surface reaction AlH2(Me-amd)(ads) → AlH2(ads) + Me-amd(ads) on Ru(0001), Me-amd: N,N'-dimethylacetamidinate; harmonic transition-state theory on r²SCAN+rVV10//rev-vdW-DF2 (remark: the same calculation in rev-vdW-DF2 missed its lab check on barriers); 200 °C forward rate constant, log10(k/s⁻¹): 4.6; 300 °C forward rate constant, log10(k/s⁻¹): 5.6; 400 °C forward rate constant, log10(k/s⁻¹): 6.2; log10 of the reverse rate constant in s⁻¹ at 300 °C, per site at unit coverages: 9.8; log10 of the reaction probability per incident gas molecule at 300 °C: 0.0
dissociation of adsorbed CH2CH into adsorbed CH2C and H on Ir(211); harmonic transition-state theory on rev-vdW-DF2 (remark: this method missed its lab check on barriers); 200 °C forward rate constant, log10(k/s⁻¹): 8.1; 300 °C forward rate constant, log10(k/s⁻¹): 9.0; 400 °C forward rate constant, log10(k/s⁻¹): 9.6; log10 of the reverse rate constant in s⁻¹ at 300 °C, per site at unit coverages: 6.7
the reaction SiHOH* → OH* + SiH* on Mo(110); harmonic transition-state theory on optB88-vdW//rev-vdW-DF2 (remark: the same calculation in rev-vdW-DF2 missed its lab check on barriers); 200 °C forward rate constant, log10(k/s⁻¹): 6.0; 300 °C forward rate constant, log10(k/s⁻¹): 7.0; 400 °C forward rate constant, log10(k/s⁻¹): 7.8; log10 of the reverse rate constant in s⁻¹ at 300 °C, per site at unit coverages: 4.8
the reaction CH3CH2CH2CH2* → CH3CH2CH2CH* + H* on Ni/Si-terminated NiSi(010) (axes b < a < c); harmonic transition-state theory on r²SCAN+rVV10//rev-vdW-DF2 (remark: the same calculation in rev-vdW-DF2 missed its lab check on barriers); 200 °C forward rate constant, log10(k/s⁻¹): -1.3; 300 °C forward rate constant, log10(k/s⁻¹): 1.2; 400 °C forward rate constant, log10(k/s⁻¹): 3.0; log10 of the reverse rate constant in s⁻¹ at 300 °C, per site at unit coverages: -0.6
CH2C(C)N* → CH2CC* + N* on the Al-terminated Al3Ta(110) surface; harmonic transition-state theory on rev-vdW-DF2 (remark: this method missed its lab check on barriers); 200 °C forward rate constant, log10(k/s⁻¹): -0.6; 300 °C forward rate constant, log10(k/s⁻¹): 2.0; 400 °C forward rate constant, log10(k/s⁻¹): 3.8; log10 of the reverse rate constant in s⁻¹ at 300 °C, per site at unit coverages: 5.0
reaction Al(CH3CH(CH2)CH3)3* → Al(CH3CH(CH2)CH3)2* + CH3CH(CH2)CH3* on Al/Ni-terminated NiAl(110) precovered with 12.2 Al per nm², surface cell area 1.64 nm²; harmonic transition-state theory on r²SCAN+rVV10//rev-vdW-DF2 (remark: the same calculation in rev-vdW-DF2 missed its lab check on clean surfaces' barriers; may be too fast, as any rise to the separated fragments isn't counted); 200 °C forward rate constant, log10(k/s⁻¹): 12.5; 300 °C forward rate constant, log10(k/s⁻¹): 12.5; 400 °C forward rate constant, log10(k/s⁻¹): 12.6; log10 of the reaction probability per incident gas molecule at 300 °C: 0.0
reaction of Rh(CH3CH(CH2)CH3)(CO)2* with H* to form Rh(CO)2* and CH3CH(CH3)CH3* on Al/Rh-terminated RhAl(110); harmonic transition-state theory on rev-vdW-DF2 (remark: this method missed its lab check on barriers); base-10 logarithm of the per-site forward rate constant in s⁻¹ at 200 °C and unit coverages: 5.6; base-10 logarithm of the per-site forward rate constant in s⁻¹ at 300 °C and unit coverages: 6.9; base-10 logarithm of the per-site forward rate constant in s⁻¹ at 400 °C and unit coverages: 7.9; log10 of the reverse rate constant in s⁻¹ at 300 °C, per site at unit coverages: 0.8
step in which adsorbed CH3CH and adsorbed O react to give adsorbed CH3C and adsorbed OH on Ni(111); harmonic transition-state theory on rev-vdW-DF2 (remark: this method missed its lab check on barriers); base-10 logarithm of the per-site forward rate constant in s⁻¹ at 200 °C and unit coverages: 2.7; base-10 logarithm of the per-site forward rate constant in s⁻¹ at 300 °C and unit coverages: 4.6; base-10 logarithm of the per-site forward rate constant in s⁻¹ at 400 °C and unit coverages: 5.9; log10 of the reverse rate constant in s⁻¹ at 300 °C, per site at unit coverages: 0.7
Cl* + H2O* → OH* + HCl* on Si-terminated CoSi2(111); harmonic transition-state theory on r²SCAN+rVV10//rev-vdW-DF2 (remark: the same calculation in rev-vdW-DF2 missed its lab check on barriers; a lower minimum lies just before the saddle; no saddle was found on the path); base-10 logarithm of the per-site forward rate constant in s⁻¹ at 200 °C and unit coverages: 9.9; base-10 logarithm of the per-site forward rate constant in s⁻¹ at 300 °C and unit coverages: 10.8; base-10 logarithm of the per-site forward rate constant in s⁻¹ at 400 °C and unit coverages: 11.4
SiF2CH3(ads) → CH3(ads) + SiF2(ads) on NiSi2(111) with Si termination; harmonic transition-state theory on r²SCAN+rVV10//rev-vdW-DF2 (remark: the same calculation in rev-vdW-DF2 missed its lab check on barriers); 200 °C forward rate constant, log10(k/s⁻¹): -4.7; 300 °C forward rate constant, log10(k/s⁻¹): -1.8; 400 °C forward rate constant, log10(k/s⁻¹): 0.3; log10 of the reverse rate constant in s⁻¹ at 300 °C, per site at unit coverages: 0.8
reaction AlH(hfac)* → AlH* + hfac* on Al-terminated θ-CuAl2(001), hfac: hexafluoroacetylacetonate; harmonic transition-state theory on optB88-vdW//rev-vdW-DF2 (remark: the same calculation in rev-vdW-DF2 missed its lab check on barriers; the barrier may be too low, as DFT didn't follow the whole path; DFT didn't follow the whole path); 200 °C forward rate constant, log10(k/s⁻¹): -0.3; 300 °C forward rate constant, log10(k/s⁻¹): 2.1; 400 °C forward rate constant, log10(k/s⁻¹): 3.9
elementary step MoO(OH)N* + H* → MoON* + H2O* on β-Mo2N(001) with mixed Mo/N termination; harmonic transition-state theory on r²SCAN+rVV10//rev-vdW-DF2 (remark: the same calculation in rev-vdW-DF2 missed its lab check on barriers; the saddle is only one stage's, and another may be higher; DFT didn't follow the whole path); base-10 logarithm of the per-site forward rate constant in s⁻¹ at 200 °C and unit coverages: -8.5; base-10 logarithm of the per-site forward rate constant in s⁻¹ at 300 °C and unit coverages: -4.6; base-10 logarithm of the per-site forward rate constant in s⁻¹ at 400 °C and unit coverages: -1.9; log10 of the reverse rate constant in s⁻¹ at 300 °C, per site at unit coverages: 8.8
reaction Ti(CH3)2(Cp)* → Ti(CH3)2* + (Cp)* on Si-terminated C54-TiSi2(111); harmonic transition-state theory on r²SCAN+rVV10//rev-vdW-DF2 (remark: the same calculation in rev-vdW-DF2 missed its lab check on barriers; the path may rise further; only an estimate, as no saddle converged); 200 °C forward rate constant, log10(k/s⁻¹): -0.2; 300 °C forward rate constant, log10(k/s⁻¹): 2.0; 400 °C forward rate constant, log10(k/s⁻¹): 3.6
Ir(CH2CHCH2)2* dissociation into Ir(CH2CHCH2)* and CH2CHCH2* on the Al/Ir-terminated IrAl(110) surface; harmonic transition-state theory on rev-vdW-DF2 (remark: this method missed its lab check on barriers; a bond is so stretched that an adsorbate may be little more than its pieces; no saddle, and the path may rise further); 200 °C forward rate constant, log10(k/s⁻¹): 8.4; 300 °C forward rate constant, log10(k/s⁻¹): 9.2; 400 °C forward rate constant, log10(k/s⁻¹): 9.7
reaction Rh(C2H4)2(acac)* + O* → Rh(CH3C(O)CHC(CH2)O)(C2H4)2* + OH* on Rh(111), acac: acetylacetonate; harmonic transition-state theory on RPBE//rev-vdW-DF2; base-10 logarithm of the per-site forward rate constant in s⁻¹ at 200 °C and unit coverages: 3.0; base-10 logarithm of the per-site forward rate constant in s⁻¹ at 300 °C and unit coverages: 4.7; base-10 logarithm of the per-site forward rate constant in s⁻¹ at 400 °C and unit coverages: 6.0; log10 of the reverse rate constant in s⁻¹ at 300 °C, per site at unit coverages: 4.1
*MoCl2 + *H → *MoCl + *HCl on MoSi2(10-11) (hexagonal, Si-terminated); harmonic transition-state theory on rev-vdW-DF2 (remark: this method missed its lab check on barriers; a bond is so stretched that an adsorbate may be little more than its pieces; the saddle is only one stage's, and another may be higher; the path may not begin at the reactant's pose; DFT didn't follow the whole path); base-10 logarithm of the per-site forward rate constant in s⁻¹ at 200 °C and unit coverages: 0.5; base-10 logarithm of the per-site forward rate constant in s⁻¹ at 300 °C and unit coverages: 2.7; base-10 logarithm of the per-site forward rate constant in s⁻¹ at 400 °C and unit coverages: 4.2
dissociation of adsorbed CH2CHCO into adsorbed CHCHCO and H on Co(0001); harmonic transition-state theory on r²SCAN+rVV10//rev-vdW-DF2 (remark: the same calculation in rev-vdW-DF2 missed its lab check on barriers); 200 °C forward rate constant, log10(k/s⁻¹): 8.5; 300 °C forward rate constant, log10(k/s⁻¹): 9.4; 400 °C forward rate constant, log10(k/s⁻¹): 10.0; log10 of the reverse rate constant in s⁻¹ at 300 °C, per site at unit coverages: 8.1
the reaction AlH(CH3)Cl* → AlH(CH3)* + Cl* on Al-terminated γ-TiAl(110); harmonic transition-state theory on RPBE//rev-vdW-DF2; 200 °C forward rate constant, log10(k/s⁻¹): 10.4; 300 °C forward rate constant, log10(k/s⁻¹): 10.8; 400 °C forward rate constant, log10(k/s⁻¹): 11.1; log10 of the reverse rate constant in s⁻¹ at 300 °C, per site at unit coverages: 11.8; log10 of the reaction probability per incident gas molecule at 300 °C: 0.0
the reaction NiCp(NO)* + H* → Ni(NO)* + CpH* on Ni-terminated δ-Ni2Si(100) (axes b < a < c); harmonic transition-state theory on optB88-vdW//rev-vdW-DF2 (remark: the same calculation in rev-vdW-DF2 missed its lab check on barriers; the saddle is only one stage's, and another may be higher; DFT didn't follow the whole path); base-10 logarithm of the per-site forward rate constant in s⁻¹ at 200 °C and unit coverages: 6.1; base-10 logarithm of the per-site forward rate constant in s⁻¹ at 300 °C and unit coverages: 7.3; base-10 logarithm of the per-site forward rate constant in s⁻¹ at 400 °C and unit coverages: 8.1; log10 of the reverse rate constant in s⁻¹ at 300 °C, per site at unit coverages: 6.2
SiHN(CH3)2* decomposition to N(CH3)2* and SiH* over the Si-terminated (210) facet of HfSi (lattice parameters ordered b < c < a); harmonic transition-state theory on optB88-vdW//rev-vdW-DF2 (remark: the same calculation in rev-vdW-DF2 missed its lab check on barriers); 200 °C forward rate constant, log10(k/s⁻¹): 3.4; 300 °C forward rate constant, log10(k/s⁻¹): 5.1; 400 °C forward rate constant, log10(k/s⁻¹): 6.3; log10 of the reverse rate constant in s⁻¹ at 300 °C, per site at unit coverages: 8.8
reaction Ti(CH3CH(CH3)O)4(NH2)* → Ti(CH3CH(CH3)OH)(CH3CH(CH3)O)3(NH)* on N/Ti-terminated TiN(100); harmonic transition-state theory on rev-vdW-DF2 (remark: this method missed its lab check on barriers); 200 °C forward rate constant, log10(k/s⁻¹): -2.5; 300 °C forward rate constant, log10(k/s⁻¹): 0.3; 400 °C forward rate constant, log10(k/s⁻¹): 2.2; log10 kr (s⁻¹) for the reverse reaction at 300 °C: 11.0
reaction Ti(N(CH3)2)2* + H* → Ti(N(CH3)2)* + HN(CH3)2* on Al-terminated Al3Ti(110); harmonic transition-state theory on rev-vdW-DF2 (remark: this method missed its lab check on barriers; the saddle is only one stage's, and another may be higher; DFT didn't follow the whole path); base-10 logarithm of the per-site forward rate constant in s⁻¹ at 200 °C and unit coverages: -2.8; base-10 logarithm of the per-site forward rate constant in s⁻¹ at 300 °C and unit coverages: 0.1; base-10 logarithm of the per-site forward rate constant in s⁻¹ at 400 °C and unit coverages: 2.2
C2H4* dissociation to CH2CH* and H* on the Al/Sc-terminated Al3Sc(111) surface at a preadsorbed N coverage of 13.8 nm⁻², surface cell area 1.16 nm²; harmonic transition-state theory on RPBE//rev-vdW-DF2 (remark: the surface itself rearranges; the layer rearranges into a lower form than its reference; the layer has a lower arrangement that the search missed; the barrier may be too high, as the path starts above the reactants' lowest state; counts from the reactant's rearranged layer; the top may be too high, as its layer is in a higher form than the reactant's; the layer is metastable); 200 °C forward rate constant, log10(k/s⁻¹): -10.2; 300 °C forward rate constant, log10(k/s⁻¹): -6.2; 400 °C forward rate constant, log10(k/s⁻¹): -3.3
the reaction Al(EtCp)I* → AlI* + (EtCp)* on Al/Co-terminated CoAl(110); harmonic transition-state theory on RPBE//rev-vdW-DF2; 200 °C forward rate constant, log10(k/s⁻¹): 9.5; 300 °C forward rate constant, log10(k/s⁻¹): 10.1; 400 °C forward rate constant, log10(k/s⁻¹): 10.5; log10 of the reverse rate constant in s⁻¹ at 300 °C, per site at unit coverages: 7.7